When PbSn3O8 in #65 is calculated with MACE-MPA-0 (machine-learned potential), the volume is 13.1 Å³ per atom.
When Sc2ZrHfO7 in Cmc21 is calculated with HSE06, the theoretical smallest direct gap is 4.848 eV.
When LiGaSn2O6 in #146 is calculated with SevenNet-0 (machine-learned potential) (remark: without LO-TO splitting), the top optical phonon is 620 cm⁻¹.
When Ni3Au in #166 (+2.25% shear strain between [1-100] and [11-20]) is calculated with LDA, the net moment is 0.43 μB per atom. When unstrained Ni0.75Au0.25 (alloy, Fm-3m) is measured, the saturation moment per atom is 0.32 μB (quenched solid solution, from saturation magnetisation extrapolated to 0 K).
We ran PBEsol on ordered Zr0.5Ti0.5N in #187 (+1.5% biaxial strain in the (0001) plane, other dimensions held) (remark: without LO-TO splitting) and found that its top optical phonon is 662 cm⁻¹.
When TaNbMo2Co12 in P-6m2 (+1% biaxial strain in the (0001) plane) is calculated with PET-OMat-S (machine-learned potential), the energy relative to the unstrained cell is 3.552 meV/atom and the mean in-plane stress, positive in tension is 4.749 GPa.
We ran PBE on cubic LaAlO3 in #221 (+3% biaxial strain in the (111) plane) and found that its hole mass (harmonic mean over directions) is 0.950 m_e, its energy relative to the unstrained cell is 25.22 meV/atom and its mean in-plane stress, positive in tension is 11.68 GPa.
When calcite-type VBO3 (no spin) is calculated with AM05 (remark: doubtful: it includes the strain energy of another functional's geometry), the energy relative to the ferromagnetic start is 697.4 meV per V atom.